formula  system  method  remark  result
amorphous ternary oxide containing indium and gallium in a mole ratio of 2 to 1  In atom (bonded to 5 O at 2.11 to 2.24 Å), quenched, defect-free, sample ID 3  DFT-r2SCAN  such values missed their lab check, which had only other elements; a learned potential made the glass  ¹¹⁵In quadrupolar coupling constant C_Q 131 MHz; asymmetry parameter η of the electric field gradient tensor 0.66
nitrogen on the oxygen site near the interface of a-HfO<sub>2</sub> on a-InGaZn<sub>4</sub>O<sub>7</sub>  site with 1 Ga and 3 Zn neighbors in amorphous InGaZn<sub>4</sub>O<sub>7</sub>, 2.9 Å away from interface 2  TASK  one site in one model; the glass itself may hold the carrier; includes a wider rearrangement of the stack; not converged with the cell's size; its depth differs with its charge; the same calculation in HSE06 missed its lab check  Fermi level above the amorphous InGaZn<sub>4</sub>O<sub>7</sub> VBM at which charge states +5 and +4 have equal formation energy 0.11 eV; Fermi level above the amorphous InGaZn<sub>4</sub>O<sub>7</sub> VBM at which charge states +4 and +3 have equal formation energy 1.31 eV; Fermi level above the amorphous InGaZn<sub>4</sub>O<sub>7</sub> VBM at which charge states +3 and -1 have equal formation energy 1.27 eV
solid Hf(C6H10NO2)2(OtBu)2 (C6H10NO2 has SMILES CC([O-])=CC(=O)N(C)C)  molecular crystal, C2/c symmetry, primitive-cell Z = 2, hypothetical structure with the Ti analogue as template  PBE0-D4//rev-vdW-DF2  the same calculation in rev-vdW-DF2 missed its lab check on differences between like compounds  solid-to-gas enthalpy change at 298 K 128.2 kJ mol⁻¹
monoclinic (P21/c) HfO2 with Y on 6.25% of the cation sites and compensating vacancies on 1.56% of the O sites  clamped to the polar phase's (001) plane at -3% biaxial strain, in its own lowest orientation, one quasi-random Hf30Y2O63 cell  DFT (LDA)  not checked against measurements  energy relative to the polar orthorhombic Pca2_1 film -24.9 meV per formula unit
clean (0001) surface of ruthenium  band of the antisymmetric C-H stretch of CH3 bonded to Si (3 modes per cell) at the reacting site after the step SiMe3* → SiMe2* + Me* (earlier: SiMe3(NMe2) dissociates at its bond to NMe2), 1.0 nm² supercell  DFT-PBEsol  not checked against measurements; the product may have lower forms  I<sub>IR</sub> per cell (E ⊥ surface) 0.2 km/mol
α-cristobalite SiO2(101) with 4.9 Cl per nm²  surface Cl atom (bonded to O of the adsorbate; 0.6 Å above the adsorbate-free surface's top heavy atom) beside reacted O3 (turned into ClO3 (with Cl from the slab, on Si)), coverage 0.61 per nm²  PBEsol ΔSCF on r2SCAN+rVV10 geometries  its lab check passed, but had no case like this; other products may be lower; less sure, as electrons probably drifted into a level that the hole pulls down  Cl 2p3/2 core-level binding energy (CLBE, from the surface's pre-adsorption vacuum level, aligned to one measured peak) 205.61 eV
zircon-type hafnium(IV) silicate  (La<sub>Hf</sub> + Va<sub>O</sub>) complex, charge +2, spin 1/2, about C1 symmetry, nucleus: O with 1 Si at 1.65 Å and 2 Hf at 2.16 to 2.28 Å, 2.28 Å from the atom with the most spin  DFT-HSE06  the defect's images may have set the spin's place  p-projected spin magnetization within the atom's PAW sphere 0.262 electrons
intermediate in the aqueous cleavage of the Si-Cl bond of Si(SiH3)3-Cl (a cluster model of silicon after a halogen's etch) by HF2⁻  2 further explicit waters, etchant at 1 mol/L, associative path; at this point: adduct  B3LYP-D4/C-PCM  -  length of the Si–Cl bond to the leaving group 2.716 angstrom; silicon–fluorine distance in the new bond 1.728 angstrom; angle θ between the newly formed bond and the bond to the leaving group (LG) 180 degrees